Computed values

Task: estimate the r2SCAN on HSE06 geometries result for a pair made of interstitial hydrogen and oxygen-site nitrogen in MgO [Fm-3m] (charge -1, spin 1/2, about Cs symmetry, nucleus: Mg with 1 H at 1.88 Å and 6 O at 2.08 to 2.19 Å, 1.88 Å from the atom with the most spin, mean of 2 alike) (remark: this charge is never the stable one).
Answer: quadrupole coupling eQVzz/h of ²⁵Mg -1.81 MHz and net spin on the atom (in its Voronoi cell) -0.001 electrons

Task: estimate the hybrid DFT (HSE06) result for a pair made of aluminum-site magnesium and oxygen-site fluorine in α-Al2O3 [R-3c] (charge +1, spin 1/2, about C1 symmetry, nucleus: Mg with 1 F at 1.93 Å and 5 O at 1.93 to 2.22 Å, part of the defect, 2.22 Å from the atom with the most spin) (remark: HSE06, which gave the structure, may spread the hole too far).
Answer: quadrupole coupling eQVzz/h of ²⁵Mg 16.7 MHz, field-gradient asymmetry η 0.21, net spin on the atom (in its Voronoi cell) 0.005 electrons, net s spin on the atom (in its PAW sphere) -0.001 electrons and net d spin on the atom (in its PAW sphere) 0.001 electrons